## cubic diamond (carbon), substitutional sodium dopant (Na_C), charge state 0, total spin 3/2, approximate point group Td (-43m)
r2SCAN on HSE06 geometries results
remark: such values missed their lab check; not corrected for spin contamination; values under 150 MHz may be the supercell's
spin-spin dipolar zero-field splitting parameter D: 0.00 MHz
unsigned ZFS E value (electron spin dipolar term only): 0.00 MHz

## monoclinic ZrO2 in P21/c, Ti on Zr's site next to interstitial F, charge -1, atom: O with 3 Zr at 2.10 to 2.20 Å and 1 Ti at 2.56 Å, 2.6 Å from the defect
r2SCAN ΔSCF results
remark: such values missed their lab check
O 1s BE shift referenced to the same crystallographic site in the pristine host: -0.50 eV
O 1s BE shift referenced to the mean over O sites in the pristine host: -0.27 eV
O 1s initial-state CLS vs. the equivalent site in defect-free bulk: -0.42 eV
final-state contribution to the O 1s core-level shift relative to the same site in the perfect crystal: -0.08 eV

## polar orthorhombic (Pca21) HfO2 with Be on 3.12% of the cation sites and compensating vacancies on 1.56% of the O sites, (001) film at 0% biaxial strain, one quasi-random Hf31BeO63 cell, uniform polarization reversal with the polar and spacer layers swapping roles
GGA-PBEsol results
remark: not checked against measurements
polarisation switching barrier: 47.4 meV per formula unit
relative energy of the reversed state (initial state = 0, dopants not redistributed): -2.4 meV per formula unit
spontaneous polarisation along c, taken as half the switched charge: 47.6 μC/cm²

## CH3 adsorbed on Mo(110) precovered with 5.3 Cl per nm², 1.12 nm² cell
rev-vdW-DF2 results
remark: this method missed its lab check on clean surfaces; the layer rearranges into a higher form than its reference, and a lower one may exist
binding energy to the surface (negative if bound): -2.08 eV
coverage-induced change in adsorption energy from the clean surface (positive if weaker): 0.61 eV